First-principles data

| formula | space group | method | theoretical widest band gap in the vicinity of the Fermi level [eV] | theoretical E_LUMO − E_HOMO [eV] |
|---|---|---|---|---|
| CaGa4O7 | C2/c | SOGGA11 | 3.839 | 3.839 |